According to HSE, Mn4Fe2AlGa [Pmmm] (superlattice period 1 + 1) has a D(E) averaged from about 0.4 eV below to about 0.4 eV above E_F of 0.415 states/eV per atom, a spin polarisation in the vicinity of the Fermi level of -36.16 % and a largest atomic spin magnetic moment of 3.471 μ_B.

According to HSE, AgLaPdPtAl2 [P2/c] (superlattice period 2 + 2) has a D(E) averaged from about 0.4 eV below to about 0.4 eV above E_F of 0.439 states/eV per atom.

According to GGA-PBEsol, ZrNb2Mn [P4/mmm] has a D(E) averaged from about 0.4 eV below to about 0.4 eV above E_F of 0.939 states/eV per atom.

According to optPBE-vdW, Fe6AlCd [Pm-3] (1 + 1 superlattice) has a D(E) averaged from about 0.4 eV below to about 0.4 eV above E_F of 0.880 states/eV per atom, a spin polarisation in the vicinity of the Fermi level of -34.76 %, a largest atomic spin magnetic moment of 2.305 μ_B, a magnetocrystalline anisotropy energy (MAE, easy axis positive) of 0.000 meV per atom, a MAE per unit volume (positive for easy-axis anisotropy) of 0.000 MJ/m³ and an orbital part of the moment on the most strongly magnetic element of 0.062 μ_B.

According to LAK, HfZrAl3 [Cc] (superlattice period 2 + 2) has a D(E) averaged from about 0.4 eV below to about 0.4 eV above E_F of 0.476 states/eV per atom.

According to LDA, CuAl2-type Mo2B has a D(E) averaged from about 0.4 eV below to about 0.4 eV above E_F of 0.659 states/eV per atom.

According to GGA-PBEsol, UNi4Sn [F-43m] has a D(E) averaged from about 0.4 eV below to about 0.4 eV above E_F of 1.877 states/eV per atom.

At the r²SCAN-L level, Zn2GaMg [C2/m] shows a D(E) averaged from about 0.4 eV below to about 0.4 eV above E_F of 0.318 states/eV per atom.

According to HSE, Hf2CuPd [P4mm] (superlattice period 1 + 1) has a D(E) averaged from about 0.4 eV below to about 0.4 eV above E_F of 0.414 states/eV per atom.

At the HSE12 level, Cr4BC [P4/mbm] (superlattice period 2 + 2) shows a D(E) averaged from about 0.4 eV below to about 0.4 eV above E_F of 0.436 states/eV per atom.

At the GGA-PBEsol level, BaSrMg2Co2Ga4 [P4/mmm] (superlattice period 2 + 2) shows a D(E) averaged from about 0.4 eV below to about 0.4 eV above E_F of 0.549 states/eV per atom.

At the AM05 level, WV4Al [F-43m] shows a D(E) averaged from about 0.4 eV below to about 0.4 eV above E_F of 1.230 states/eV per atom.

According to r²SCAN, Fe2Co4ZnSi [P4/mmm] (1 + 1 superlattice) has a D(E) averaged from about 0.4 eV below to about 0.4 eV above E_F of 0.440 states/eV per atom, a spin polarisation in the vicinity of the Fermi level of -14.32 %, a polycrystalline shear modulus in the Voigt-Reuss-Hill approximation of 110.5 GPa, a Hill Young's modulus E_H of 282.1 GPa, a largest atomic spin magnetic moment of 2.973 μ_B and an orbital part of the moment on the most strongly magnetic element of 0.037 μ_B.

At the HSE level, Au2InSn [P-6m2] (1 + 1 superlattice) shows a D(E) averaged from about 0.4 eV below to about 0.4 eV above E_F of 0.279 states/eV per atom.

According to GGA-PBEsol, HgCu2SbSe2S2 [Fmm2] (superlattice period 1 + 1) (remark: doubtful: the average over energy may be far from the value at the Fermi level itself, and can even change the other way) has a D(E) averaged from about 0.4 eV below to about 0.4 eV above E_F of 0.333 states/eV per atom.

At the HSE level, YCu3AsP [P-3m1] (superlattice period 2 + 2) shows a D(E) averaged from about 0.4 eV below to about 0.4 eV above E_F of 0.055 states/eV per atom.

According to r²SCAN+rVV10, Hf3Zr3FeSe2 [P-62m] (superlattice period 1 + 1) has a D(E) averaged from about 0.4 eV below to about 0.4 eV above E_F of 0.705 states/eV per atom.

At the r²SCAN level, La2Lu2SiGeO [P4/mmm] (superlattice period 2 + 2) shows a D(E) averaged from about 0.4 eV below to about 0.4 eV above E_F of 0.698 states/eV per atom.

At the GGA-PBEsol level, Fe3Ni [C2/m] shows a D(E) averaged from about 0.4 eV below to about 0.4 eV above E_F of 1.368 states/eV per atom, a spin polarisation in the vicinity of the Fermi level of 1.79 % and a largest atomic spin magnetic moment of 2.271 μ_B.

At the GGA-PBEsol level, Ag4Au2InSn [P3m1] (superlattice period 1 + 1) shows a D(E) averaged from about 0.4 eV below to about 0.4 eV above E_F of 0.287 states/eV per atom.

At the r²SCAN level, Li2ReS3 [R-3c] shows a D(E) averaged from about 0.4 eV below to about 0.4 eV above E_F of 0.462 states/eV per atom.

According to SCAN, CuPtCo2O4 [P2/m] (1 + 1 superlattice) has a D(E) averaged from about 0.4 eV below to about 0.4 eV above E_F of 0.208 states/eV per atom.

At the LDA level, Fe2In [P-3m1] shows a D(E) averaged from about 0.4 eV below to about 0.4 eV above E_F of 0.647 states/eV per atom, a spin polarisation in the vicinity of the Fermi level of -28.82 %, a largest atomic spin magnetic moment of 2.255 μ_B, a magnetocrystalline anisotropy energy (MAE, easy axis positive) of -0.062 meV per atom, a MAE per unit volume (positive for easy-axis anisotropy) of -0.743 MJ/m³ and an orbital part of the moment on the most strongly magnetic element of 0.055 μ_B.

At the OFR2 level, Nb2Co3Si [P6_3/mmc] shows a D(E) averaged from about 0.4 eV below to about 0.4 eV above E_F of 1.127 states/eV per atom.